We ran PBEsol, quasi-harmonic to first order on B6 Mo1 U2 in Pbam, no. 55 and found that its PBEsol coefficient of linear thermal expansion (CLTE) at 300 K, averaged over the three axes is 4.8 10⁻⁶/K, its linear thermal expansivity α averaged from 300 K to 1000 K using the PBEsol functional is 6.4 10⁻⁶/K, its thermodynamic Gruneisen parameter γ_th from PBEsol at T = 300 K is 1.32 and its PBEsol thermal pressure coefficient at 300 K is 3.56 MPa/K. When As1 Be1 Na1 in P4/nmm, no. 129 is calculated with PBEsol, quasi-harmonic to first order, the PBEsol coefficient of linear thermal expansion (CLTE) at 300 K, averaged over the three axes is 20.7 10⁻⁶/K, the thermodynamic Gruneisen parameter γ_th from PBEsol at T = 300 K is 1.26 and the PBEsol thermal pressure coefficient at 300 K is 2.68 MPa/K. When strontium sulfate in P6222, no. 180 is calculated with PBEsol, quasi-harmonic to first order, the PBEsol coefficient of linear thermal expansion (CLTE) at 300 K, averaged over the three axes is 8.3 10⁻⁶/K, the linear thermal expansivity α averaged from 300 K to 1000 K using the PBEsol functional is 9.5 10⁻⁶/K and the thermodynamic Gruneisen parameter γ_th from PBEsol at T = 300 K is 0.77. When Ra2YTaO6 in Fm-3m is calculated with PBEsol, quasi-harmonic to first order, the PBEsol coefficient of linear thermal expansion (CLTE) at 300 K, averaged over the three axes is 7.1 10⁻⁶/K, the linear thermal expansivity α averaged from 300 K to 1000 K using the PBEsol functional is 8.0 10⁻⁶/K, the thermodynamic Gruneisen parameter γ_th from PBEsol at T = 300 K is 1.36 and the PBEsol thermal pressure coefficient at 300 K is 3.10 MPa/K. We ran PBEsol, quasi-harmonic to first order on ThP2 in Pnma and found that its PBEsol coefficient of linear thermal expansion (CLTE) at 300 K, averaged over the three axes is 7.3 10⁻⁶/K, its linear thermal expansivity α averaged from 300 K to 1000 K using the PBEsol functional is 7.8 10⁻⁶/K and its thermodynamic Gruneisen parameter γ_th from PBEsol at T = 300 K is 1.29. We ran PBEsol, quasi-harmonic to first order on Lu3PS3 in Pm-3m and found that its PBEsol coefficient of linear thermal expansion (CLTE) at 300 K, averaged over the three axes is 9.4 10⁻⁶/K, its linear thermal expansivity α averaged from 300 K to 1000 K using the PBEsol functional is 9.9 10⁻⁶/K, its thermodynamic Gruneisen parameter γ_th from PBEsol at T = 300 K is 1.36 and its PBEsol thermal pressure coefficient at 300 K is 2.40 MPa/K. We ran PBEsol, quasi-harmonic to first order on Pa3 S4 Zr1 in Pm-3m, no. 221 and found that its PBEsol coefficient of linear thermal expansion (CLTE) at 300 K, averaged over the three axes is 7.6 10⁻⁶/K, its linear thermal expansivity α averaged from 300 K to 1000 K using the PBEsol functional is 8.6 10⁻⁶/K and its thermodynamic Gruneisen parameter γ_th from PBEsol at T = 300 K is 1.71. When LiAlO2 in I-42d is calculated with PBEsol, quasi-harmonic to first order, the PBEsol coefficient of linear thermal expansion (CLTE) at 300 K, averaged over the three axes is 10.2 10⁻⁶/K, the thermodynamic Gruneisen parameter γ_th from PBEsol at T = 300 K is 1.02, the a-axis thermal expansion coefficient at 300 K (PBEsol) is 18.3 10⁻⁶/K, the PBEsol linear thermal expansion coefficient along the b axis at 300 K is 18.3 10⁻⁶/K and the α_c (300 K, PBEsol) is -5.9 10⁻⁶/K. As measured, LiAlO2 (phase not stated) has a linear thermal expansion coefficient of 12.4 10⁻⁶/K (298 to 1273 K). As measured, LiAlO2 (γ, P41212) has a linear thermal expansion coefficient of 15 10⁻⁶/K (single crystal, along c). We ran PBEsol, quasi-harmonic to first order on Cs1 O2 Tl1 in R-3m, no. 166 and found that its PBEsol coefficient of linear thermal expansion (CLTE) at 300 K, averaged over the three axes is 18.2 10⁻⁶/K, its thermodynamic Gruneisen parameter γ_th from PBEsol at T = 300 K is 1.99, its a-axis thermal expansion coefficient at 300 K (PBEsol) is 17.1 10⁻⁶/K, its PBEsol linear thermal expansion coefficient along the b axis at 300 K is 17.1 10⁻⁶/K and its α_c (300 K, PBEsol) is 20.5 10⁻⁶/K. We ran PBEsol, quasi-harmonic to first order on Pd1 Pt5 Th1 U1 in P4/mmm, no. 123 and found that its PBEsol coefficient of linear thermal expansion (CLTE) at 300 K, averaged over the three axes is 9.5 10⁻⁶/K, its linear thermal expansivity α averaged from 300 K to 1000 K using the PBEsol functional is 9.7 10⁻⁶/K, its thermodynamic Gruneisen parameter γ_th from PBEsol at T = 300 K is 2.41 and its PBEsol thermal pressure coefficient at 300 K is 5.66 MPa/K. We ran PBEsol, quasi-harmonic to first order on Al6 Ba2 S11 in P1, no. 1 and found that its PBEsol coefficient of linear thermal expansion (CLTE) at 300 K, averaged over the three axes is 11.4 10⁻⁶/K, its linear thermal expansivity α averaged from 300 K to 1000 K using the PBEsol functional is 12.3 10⁻⁶/K, its thermodynamic Gruneisen parameter γ_th from PBEsol at T = 300 K is 0.63 and its PBEsol thermal pressure coefficient at 300 K is 0.98 MPa/K. We ran PBEsol, quasi-harmonic to first order on Cu1 Li5 S3 in P3m1, no. 156 and found that its PBEsol coefficient of linear thermal expansion (CLTE) at 300 K, averaged over the three axes is 24.7 10⁻⁶/K and its thermodynamic Gruneisen parameter γ_th from PBEsol at T = 300 K is 1.50.